Formula & Theory & Interface separation energy [J m⁻²] & Smallest cross-interface atomic separation [Å] & Work function difference (Ni$_3$N minus Cu) [eV] \\
\hline
Ni$_3$N (0001) (P6$_3$22) grown on Cu (111) (Fm$\bar{3}$m), lattice match 2 & r2SCAN+rVV10 & 3.91 & 2.30 & 0.385 \\